Calculated properties

According to harmonic transition-state theory on r²SCAN+rVV10//rev-vdW-DF2, the TiF₂(a) → TiF(a) + F(a) step on the C49-TiSi₂(021) slab terminated by Si (bulk cell with a < c < b) (remark: the same calculation in rev-vdW-DF2 missed its lab check on barriers; the surface itself rearranges) has a log₁₀ of the forward rate constant k_f (s⁻¹) at 200 °C of 7.1, a log₁₀ of the forward rate constant k_f (s⁻¹) at 300 °C of 8.2 and a log₁₀ of the forward rate constant k_f (s⁻¹) at 400 °C of 8.9.
According to harmonic transition-state theory on RPBE//rev-vdW-DF2, the decomposition of surface-bound BF₂ to surface-bound BF and fluorine adatom on Ir(111) has a log₁₀ of the forward rate constant k_f (s⁻¹) at 200 °C of 1.1, a log₁₀ of the forward rate constant k_f (s⁻¹) at 300 °C of 3.0, a log₁₀ of the forward rate constant k_f (s⁻¹) at 400 °C of 4.4 and a log10 of the reverse rate constant in s⁻¹ at 300 °C, per site at unit coverages of 9.6.
According to harmonic transition-state theory on r²SCAN+rVV10//rev-vdW-DF2, the reaction TiHCpCl2* → TiCpCl2* + H* on Al-terminated γ-TiAl(110) (remark: the same calculation in rev-vdW-DF2 missed its lab check on barriers; the energy of spin polarization is rev-vdW-DF2's; no saddle was found on the path; the slab's lower magnetic state isn't used) has a log₁₀ of the forward rate constant k_f (s⁻¹) at 200 °C of 12.9, a log₁₀ of the forward rate constant k_f (s⁻¹) at 300 °C of 13.0, a log₁₀ of the forward rate constant k_f (s⁻¹) at 400 °C of 13.1 and a log10 of the reverse rate constant in s⁻¹ at 300 °C, per site at unit coverages of 11.0.
At the harmonic transition-state theory on optB88-vdW//rev-vdW-DF2 level, decomposition of surface-bound SiClCH₃ to CH₃* and SiCl* on Ru/Si-terminated CsCl-type RuSi (110) (remark: the same calculation in rev-vdW-DF2 missed its lab check on barriers) shows a log₁₀ of the forward rate constant k_f (s⁻¹) at 200 °C of 0.3, a log₁₀ of the forward rate constant k_f (s⁻¹) at 300 °C of 2.5, a log₁₀ of the forward rate constant k_f (s⁻¹) at 400 °C of 4.0 and a log10 of the reverse rate constant in s⁻¹ at 300 °C, per site at unit coverages of 8.9.